## Pb₂CsFrF₆ (Fm3̄m)
PET-MAD-S 1.6+D3(BJ) (machine-learned potential) results
remark: doubtful: the cell and its end members may not have kept one structure
enthalpy of mixing ΔH_mix from the Pm3̄m end members FrPbF₃ and CsPbF₃: -4.453 meV/atom